First-principles data

BaPtZn3 in No. 107 by r²SCAN => unit-cell edge length a 4.486 Å, unit cell dimension c 10.61 Å
SrSnSe2 in Cm by HSE => unit-cell edge length a 6.220 Å, lattice constant b 6.164 Å, unit cell dimension c 6.229 Å, crystal density 5.066 g/cm³, nearest-neighbor distance averaged over all atoms 2.863 Å, Se–neighbour distance averaged over the 6 closest atoms 3.109 Å
Mg6CdZnS8 in No. 123 by r²SCAN => unit-cell edge length a 5.236 Å, unit cell dimension c 10.42 Å
GaAl2P2As in No. 8 by r²SCAN => unit-cell edge length a 12.98 Å, lattice constant b 3.916 Å, unit cell dimension c 5.536 Å
MgMo2Si2 in P4/mbm by r²SCAN => unit-cell edge length a 6.607 Å, unit cell dimension c 3.323 Å
Sr2IrNiO6 in No. 87, La-on-Sr substitution, substitution level 1/8 by r²SCAN => unit-cell edge length a 5.521 Å, unit cell dimension c 7.933 Å, average nearest-neighbor distance at the 12-coordinate dopant site 2.736 Å, atomic volume change ΔΩ/Ω0 0.183 %
Ag3Cu2 in I4/mmm, Au substituting for Cu, 1 in 10 by r²SCAN => unit-cell edge length a 2.833 Å, unit cell dimension c 18.98 Å, average nearest-neighbor distance at the 12-coordinate dopant site 2.743 Å, atomic volume change ΔΩ/Ω0 1.824 %
cuprite cuprous oxide, Sn-on-Cu substitution, substitution level 1/16 by r²SCAN => unit-cell edge length a 4.324 Å, average nearest-neighbor distance at the 2-coordinate dopant site 2.280 Å, atomic volume change ΔΩ/Ω0 4.599 %
Sc8GeAs5 in No. 82, Sb-on-As substitution (site 1 of 2), substitution level 1/10 by r²SCAN => unit-cell edge length a 8.257 Å, unit cell dimension c 8.153 Å, average nearest-neighbor distance at the 8-coordinate dopant site 2.936 Å, atomic volume change ΔΩ/Ω0 1.841 %
InAlPSb in R3m by r²SCAN => unit-cell edge length a 4.238 Å, unit cell dimension c 42.19 Å, crystal density 4.472 g/cm³, nearest-neighbor distance averaged over all atoms 2.559 Å, shortest interatomic distance 2.374 Å
rock-salt TiC in Fm-3m, As substituting for Ti, 1 in 16 by r²SCAN => unit-cell edge length a 4.334 Å, average nearest-neighbor distance at the 6-coordinate dopant site 2.155 Å, atomic volume change ΔΩ/Ω0 0.465 %
SrAg2GeSi in No. 107, As-on-Si substitution, substitution level 1/5 by r²SCAN => unit-cell edge length a 4.421 Å, unit cell dimension c 10.75 Å, average nearest-neighbor distance at the 5-coordinate dopant site 2.718 Å, atomic volume change ΔΩ/Ω0 1.050 %